Calculations on chromium vanadate (space group No. 5) with r2SCAN yield a formation energy of -2.41 eV/atom.
Calculations on KNiSn (space group P4/nmm) with r2SCAN yield a formation energy of -0.12 eV/atom.
Calculations on B1 N3 O1 Si2 (space group No. 167) with r2SCAN yield a formation energy of -1.66 eV/atom.
With r2SCAN+rVV10, we obtain for As1 K1 O6 Te1 (space group No. 74) a formation energy of -1.44 eV/atom.
Calculations on Ge1 Te1 Tl1 Zr1 (space group No. 129) with r2SCAN yield a formation energy of -0.66 eV/atom.
Calculations on H2 Si1 Sr3 (space group No. 62) with r2SCAN yield a formation energy of -0.52 eV/atom.
With HSE06, we obtain for I1 Lu1 O4 Y2 (space group No. 36) a formation energy of -3.37 eV/atom.
With r2SCAN+rVV10, we obtain for Lu3 O6 Y1 (space group No. 12) a formation energy of -3.88 eV/atom.
Calculations on Li3N (space group P6/mmm) with HSE06 yield a formation energy of -0.38 eV/atom. Experiment gives Li3N (P6/mmm) a formation enthalpy of -164 kJ/mol.
Calculations on B1 Mo1 W1 (space group No. 63) with r2SCAN yield a formation energy of -0.31 eV/atom.
Calculations on Mg3PtO5 (space group C2/m) with r2SCAN yield a formation energy of -2.19 eV/atom.
With PBE, we obtain for TlGaF4 (space group I4/mcm) a formation energy of -2.37 eV/atom.
Calculations on W2O5 (space group C2/c) with r2SCAN+U yield a formation energy of -2.07 eV/atom. When W2O5 (phase not stated) is measured, the formation enthalpy is -337.9 kcal/mol (298 K).
With r2SCAN, we obtain for Cd3 Sm1 (space group No. 221) a formation energy of -0.28 eV/atom.
With PBE, we obtain for C2 Nb3 (space group No. 166) (without spin polarization) a formation energy of -0.55 eV/atom.
Calculations on Br1 Ga1 S1 (space group No. 29) with PBE yield a formation energy of -0.77 eV/atom.